- the gas-phase dissociative electron attachment e⁻ + SiH2(tBu) → SiH2 + tBu⁻: CCSD(T)//ωB97X-D3(BJ) (remark: not checked against measurements) 0 K thermochemical threshold energy 2.38 eV
- adlayer of atomic Mo on Mo/N-terminated β-Mo2N(001), slab cell with a surface area of 1.08 nm²: rev-vdW-DF2 (remark: at best metastable in rev-vdW-DF2; lies above a mixture of thinner and denser layers in rev-vdW-DF2) Φ(θ = 11.1 nm⁻²) 4.49 eV, mean net charge per adsorbate from Bader analysis, coverage 11.1 per nm² 0.11 e